Calculated properties

Compound	System	Functional	Remark	Result
amorphous SiO2 slab with 2.1 –OSiMe3/nm² and 2.1 OH/nm² on its surface	C atom (in C2H4O; bonded to 3 H and C) of reacted MeCHO (turned into C3H7O (with CH3 from the slab, on Si)), adsorption density 0.69 nm⁻²	r2SCAN ΔSCF on r2SCAN+rVV10 geometries	not checked against measurements; one small patch, and a learned potential made the glass; the surface is metastable, as it has a lower form; other products may be lower	core-level C 1s binding-energy shift (relative to C bonded to 3 H and C in gaseous MeCHO) -1.71 eV; initial-state part of the C 1s shift (relative to C bonded to 3 H and C in gaseous MeCHO) -0.86 eV; final-state (screening) part of the C 1s shift (relative to C bonded to 3 H and C in gaseous MeCHO) -0.85 eV
amorphous HfO2 with 6.7 OH groups/nm²	C atom (in C4H12HfN2; bonded to 3 H and N; one of 4 alike) of the adsorbed product of the step O-H* + O-Hf(NMe2)3* → (O)2Hf(NMe2)2* + HNMe2 (earlier: Hf(NMe2)4 binds at O-H and loses NMe2 as HNMe2), adsorption density 0.84 nm⁻²	r2SCAN ΔSCF on r2SCAN+rVV10 geometries	not checked against measurements; one small patch, and a learned potential made the glass; the product may have lower forms	C 1s core-level shift (CLS) vs. C bonded to 3 H and N in gas-phase TDMAH, averaged over 8 such atoms -1.30 eV; initial-state part of the C 1s shift relative to C bonded to 3 H and N in gaseous Hf(NMe2)4, a mean over 8 such atoms -0.20 eV; ΔBE_final(C 1s) vs. gas-phase TDMAHf, C with 3 H and N neighbours, mean over 8 such atoms -1.10 eV